Calculated properties

* Ca2CuZn2P3 (P63/mmc), Cu vacancy, in the growth that favours it most: r2SCAN with HSE06 band edges defect formation energy ΔH_D,q (q = +1, E_F = E_V) 0.42 eV, defect formation energy ΔH_D,q (q = 0, E_F = E_V) 0.20 eV, defect formation energy ΔH_D,q (q = -1, E_F = E_V) 0.26 eV
* CuAl (Pmma), (001) surface, ending in Al over Cu: r2SCAN meta-GGA isotropic surface stress f (tensile positive) 2.4 N/m